[HSE06 on r2SCAN geometries] amorphous In-Ga oxide (In:Ga = 1:1), O atom (bonded to 2 In and 1 Ga; 3.41 Å from the defect) at an O vacancy holding two H (charge 0; as two H on metals; the missing O was bonded to 3 In and 1 Ga; nearest metals In at 1.9 Å, In at 2.1 Å, Ga at 2.4 Å, In at 2.5 Å and In at 3.9 Å) (remark: such values missed their lab check; a learned potential made the glass): oxygen-17 quadrupolar coupling C_Q = 3.46 MHz
[r2SCAN] amorphous 1:1:4 indium-gallium-zinc oxide, O atom (bonded to 1 In and 3 Zn; to 2 In and 2 Zn without the defect; 2.72 Å from the defect) at an O vacancy (charge +2; the missing O was bonded to 4 Zn; nearest metals Zn at 1.9 Å, Zn at 2.0 Å, Zn at 2.2 Å, Zn at 2.5 Å and Zn at 3.4 Å) (remark: such values missed their lab check; a learned potential made the glass; includes a lasting rearrangement of the glass): oxygen-17 quadrupolar coupling C_Q = 2.99 MHz, η (EFG) = 0.76
[r2SCAN] indium zinc oxide (amorphous, 1 In per 3 Zn), O atom (bonded to 1 In and 3 Zn at 1.97 to 2.18 Å), non-defective cell, melt-quench realization 7 (remark: such values missed their lab check; a learned potential made the glass): oxygen-17 quadrupolar coupling C_Q = 3.57 MHz, η (EFG) = 0.37
[r2SCAN] amorphous InGaZnO4, O atom (bonded to 1 Ga and 3 Zn; 3.66 Å from the defect) at an O vacancy with one H 4.2 Å away (charge -1; as H on metal; the missing O was bonded to 2 In, 1 Ga and 1 Zn; the metals nearest to the vacant site are In at 1.6 Å, In at 2.0 Å, Zn at 2.2 Å, Ga at 3.3 Å and Ga at 3.4 Å) (remark: such values missed their lab check; a learned potential made the glass; metals trap two of the electrons, and in HSE06 such forms are almost never as stable as charge +1): oxygen-17 quadrupolar coupling C_Q = -3.62 MHz, η (EFG) = 0.67